First-principles data

We ran diffusion Monte Carlo on CdCl₂ (R3̄m) (on the r2SCAN+rVV10 structure) and found that its atomisation energy per atom is 2.49 eV atom⁻¹. Measurements on CdCl2 (R-3m) find a cohesive energy of 177.6 kcal/mol (298 K). We ran r2SCAN meta-GGA on In₄Ba₅Te₄S₇ (Imm2) and found that its atomisation energy per atom is 4.03 eV atom⁻¹. When B2 CsI is calculated with r²SCAN+rVV10, the atomisation energy per atom is 2.92 eV atom⁻¹. Experimentally, it has a cohesive energy of 2.68 eV per atom. We ran r2SCAN meta-GGA on zircon-type LuPO₄ (I4₁/amd) and found that its atomisation energy per atom is 6.44 eV atom⁻¹. We ran r²SCAN+rVV10 on NaLuS2 (R-3m) and found that its atomisation energy per atom is 5.09 eV atom⁻¹. When CdCs₂Ge₃S₈ (P2₁2₁2₁) is calculated with r2SCAN meta-GGA, the atomisation energy per atom is 3.53 eV atom⁻¹. We ran r2SCAN meta-GGA on AlNaGe (P4/nmm) and found that its atomisation energy per atom is 3.11 eV atom⁻¹. When RhPb (P6/mmm) (on the r2SCAN structure) is calculated with RPA, the atomisation energy per atom is 4.45 eV atom⁻¹. When Ni2ZrAl (Fm-3m) (on the r2SCAN structure) is calculated with RPA, the atomisation energy per atom is 5.00 eV atom⁻¹. When β-SeCl₄ is calculated with r2SCAN meta-GGA, the atomisation energy per atom is 1.97 eV atom⁻¹. When Ag (Fm-3m) is calculated with r²SCAN+rVV10, the atomisation energy per atom is 3.17 eV atom⁻¹. Experiment gives it a cohesive energy of 68 kcal/mol (at 0 K). We ran r²SCAN+rVV10 on orthorhombic VInO₄ and found that its atomisation energy per atom is 5.48 eV atom⁻¹.